low-density a-InGaZnO4 model with ρ = 5.53 g·cm⁻³, Ga atom (neighbours O at 1.83, 1.87 and 1.88 Å; H at 1.62 Å; nearest metal Ga at 2.97 Å; 1.62 Å from the defect) at an O vacancy holding one H (charge -1; as H on metal; the missing O was bonded to 1 In, 1 Ga and 2 Zn; nearest metals Ga at 1.9 Å, Zn at 2.0 Å, In at 2.2 Å, Zn at 2.7 Å and Ga at 3.5 Å); r²SCAN (remark: such values missed their lab check; a learned potential made the glass; it may ionize in a larger cell; metals trap two of the electrons, and in HSE06 such forms are almost never as stable as charge +1); ⁷¹Ga QCC (C_Q): 26.0 MHz; electric-field-gradient (EFG) asymmetry η: 0.67
amorphous In-Ga-Zn oxide (In:Ga:Zn = 10:1:1), Ga atom (bonded to 4 O; to 5 O without the defect; 2.35 Å from the defect) at an O vacancy holding two H (charge +2; as one H on metal and a hydroxyl; the missing O was bonded to 2 In, 1 Ga and 1 Zn; nearest metals In at 2.1 Å, Zn at 2.2 Å, In at 2.2 Å, Ga at 2.4 Å and Ga at 3.7 Å); r²SCAN (remark: such values missed their lab check; a learned potential made the glass); ⁷¹Ga QCC (C_Q): 17.8 MHz; electric-field-gradient (EFG) asymmetry η: 0.59
amorphous In-Ga-Zn-O (In:Ga:Zn = 2:1:1), Ga atom (bonded to 4 O at 1.82 to 1.90 Å), defect-free, quenched sample 5; r²SCAN (remark: such values missed their lab check; a learned potential made the glass); ⁷¹Ga QCC (C_Q): 19.8 MHz; electric-field-gradient (EFG) asymmetry η: 0.17
amorphous In-Ga-O with In:Ga = 3:1, Ga atom (bonded to 4 O at 1.84 to 1.88 Å), defect-free, quenched sample 4; r²SCAN with semicore states (remark: such values missed their lab check; a learned potential made the glass); ⁷¹Ga QCC (C_Q): 19.7 MHz
amorphous In-Ga-O with In:Ga = 1:1, Ga atom (bonded to 4 O; 2.44 Å from the defect) at interstitial H (charge -1; as a hydroxyl; nearest metals Ga at 2.4 Å, Ga at 2.4 Å, Ga at 2.6 Å, In at 2.9 Å and In at 3.1 Å); r²SCAN (remark: such values missed their lab check; a learned potential made the glass; it may ionize in a larger cell; metals trap two of the electrons, and in HSE06 such forms are almost never as stable as charge +1; includes a lasting rearrangement of the glass); ⁷¹Ga QCC (C_Q): -25.9 MHz; electric-field-gradient (EFG) asymmetry η: 0.53
amorphous In-Ga-Zn-O (In:Ga:Zn = 1:2:1), Ga atom (bonded to 4 O; 2.64 Å from the defect) at an O vacancy (charge +2; the missing O was bonded to 2 In and 1 Ga; nearest metals In at 2.4 Å, Ga at 2.6 Å, Ga at 2.8 Å, In at 3.0 Å and Ga at 3.2 Å); HSE06 on r²SCAN geometries (remark: such values missed their lab check; a learned potential made the glass); ⁷¹Ga QCC (C_Q): 21.3 MHz
amorphous Ga-Zn-O with Ga:Zn = 2:1, Ga atom (bonded to 4 O at 1.82 to 1.86 Å) (the higher in coupling of 2 such), defect-free, quenched sample 1; r²SCAN (remark: such values missed their lab check; a learned potential made the glass); ⁷¹Ga QCC (C_Q): 13.1 MHz; electric-field-gradient (EFG) asymmetry η: 0.59
amorphous In-Ga-Zn-O (In:Ga:Zn = 1:3:2), Ga atom (bonded to 4 O; 3.17 Å from the defect) at an O vacancy holding one H (charge -1; as H on metal; the missing O was bonded to 2 In and 1 Ga; nearest metals Ga at 1.8 Å, In at 1.8 Å, In at 2.0 Å, Ga at 3.2 Å and Ga at 3.2 Å); HSE06 on r²SCAN geometries (remark: such values missed their lab check; a learned potential made the glass; it may ionize in a larger cell; metals trap two of the electrons, and in HSE06 such forms are almost never as stable as charge +1); ⁷¹Ga QCC (C_Q): 26.6 MHz
amorphous In-Ga-Zn-O (In:Ga:Zn = 1:4:1), Ga atom (bonded to 4 O; 3.90 Å from the defect) (the lower in coupling of 2 such) at an O vacancy holding one H (charge -1; as H on metal; the missing O was bonded to 3 Ga; nearest metals Ga at 1.5 Å, Ga at 1.6 Å, Ga at 2.1 Å, Ga at 2.7 Å and Ga at 3.4 Å); r²SCAN (remark: such values missed their lab check; a learned potential made the glass; metals trap two of the electrons, and in HSE06 such forms are almost never as stable as charge +1); ⁷¹Ga QCC (C_Q): 17.1 MHz; electric-field-gradient (EFG) asymmetry η: 0.84
amorphous In-Ga-Zn oxide (In:Ga:Zn = 1:1:2), Ga atom (bonded to 4 O; 2.98 Å from the defect) at an O vacancy (charge +2; the missing O was bonded to 1 Ga and 2 Zn; nearest metals Zn at 2.4 Å, Zn at 2.5 Å, Ga at 3.0 Å, Zn at 3.6 Å and Zn at 3.6 Å); LAK on r²SCAN geometries (remark: such values missed their lab check; a learned potential made the glass); ⁷¹Ga QCC (C_Q): 21.1 MHz
amorphous Ga-Zn-O with Ga:Zn = 5:1, Ga atom (bonded to 5 O at 1.84 to 2.22 Å), defect-free, quenched sample 1; HSE06 on r²SCAN geometries (remark: such values missed their lab check; a learned potential made the glass); ⁷¹Ga QCC (C_Q): 26.4 MHz
amorphous In-Ga-Zn-O (In:Ga:Zn = 2:2:1), Ga atom (bonded to 4 O; 2.32 Å from the defect) at interstitial H (charge +1; as a hydroxyl; nearest metals Ga at 2.3 Å, Ga at 2.5 Å, Ga at 2.6 Å, In at 2.7 Å and In at 3.5 Å); LAK on r²SCAN geometries (remark: such values missed their lab check; a learned potential made the glass; includes a lasting rearrangement of the glass); ⁷¹Ga QCC (C_Q): 14.4 MHz